DFT results

Task: estimate the r2SCAN meta-GGA result for NbTaGe (I4/mmm).
Answer: bulk modulus 184 GPa